Simulation summary

2H-AgAlO₂, +3.6% [112̄0]/[11̄00] shear strain by PET-OMat-S (machine-learned potential) => energy relative to the unstrained cell 4.726 meV/atom, shear stress 3.683 GPa
AgCuHgHfS₄ (No. 82) by r2SCAN => formation energy -0.7 eV per atom
TiV2NbO8 (C222) by HSE06 => calculated band gap 0.0 eV
intermetallic TiIr₂Al₅ (No. 139) by PBEsol (remark: without LO-TO splitting) => highest zone-center phonon 364 cm⁻¹
indium tin carbide In₂SnC (No. 194) by PET-OMAD-S (machine-learned potential) => elastic constant C44 17.22 GPa, Poisson's ratio (Hill average) 0.315, longitudinal speed of sound in a polycrystal 3.767 km/s, transverse speed of sound in a polycrystal 1.957 km/s, elastic Debye temperature 241.2 K
LaNi (Cmcm), -1% biaxial strain in the (001) plane by r2SCAN => density of states within about 0.2 eV of the Fermi level 0.809 states/eV per atom, mean Fermi velocity 4.087 10⁵ m/s, energy relative to the unstrained cell 0.701 meV/atom, mean in-plane stress, positive in tension -0.512 GPa
VWSi₂C₄ (No. 156) by r2SCAN-L => volume 11 Å³ per atom
Sc₂TaNbN₄O₂ (No. 6) by PBEsol => lowest optical phonon at the zone centre (negative if imaginary) 99.40 cm⁻¹, mean electronic relative permittivity 8.527, long-wavelength refractive index (mean over directions) 2.920